Simulation summary

r2SCAN+rVV10 run on 2H-molybdenum diselenide, point defect Cr_Mo finished: nearest-neighbour Cr–Se distance, charge state -1 = 2.45 angstrom, Cr displacement from the ideal lattice site, charge state -1 = 0.02 angstrom